Computed values

HSE06 ΔSCF on r2SCAN+rVV10 geometries gives a C atom (in C7H9Mn; bonded to 3 H and C) of the adsorbed product of the step O-H* + Mn(EtCp)2 → O-Mn(EtCp)* + EtCpH on α-cristobalite SiO2(101) with 4.9 single silanols per nm² (coverage 0.61 per nm²) (remark: not checked against measurements; the free molecule's spin state is unsure; the product may have lower forms) a core-level C 1s binding-energy shift (relative to C bonded to 4 H in gaseous CH4) of -1.03 eV.